DFT results

Calculations on AgTe2O5 (C2/c) (-1.6% biaxial strain in the (001) plane) with EV93 yield an electronic density of states near the Fermi level (within about 0.4 eV) of 0.245 states/eV per atom. With GGA-PBEsol, we obtain for W$_{2}$Nb (Fd$\bar{3}$m, No. 227) (with the lattice vectors of ZrW$_{2}$) an electronic density of states near the Fermi level (within about 0.2 eV) of 1.187 states/eV per atom, a G$_{H}$ of 68.79 GPa, an E$_{Hill}$ of 185.6 GPa, a single-crystal elastic constant C11 of 274.4 GPa, a single-crystal elastic constant C12 of 170.4 GPa and a single-crystal elastic constant C44 of 82.93 GPa.